VSn3 (space group I4/mmm) | DFT (PBEsol) (remark: without LO-TO splitting) | highest optical phonon frequency at Γ: 140 cm-1
monoclinic Ba3MoO6 (space group C2/m), +2% equibiaxial strain in (010) | r2SCAN+D3(BJ) (remark: without LO-TO splitting) | highest optical phonon frequency at Γ: 753 cm-1
CsAcSe2 (space group P63/mmc), on the lattice of CsAcS2 | r2SCAN meta-GGA (remark: without LO-TO splitting) | highest optical phonon frequency at Γ: 183 cm-1
rhombohedral Mg2Zn3SSe4 (space group R3m), +1.6% equibiaxial strain in (10-10), other strain components zero | HSE06 hybrid DFT (remark: without LO-TO splitting) | highest optical phonon frequency at Γ: 324 cm-1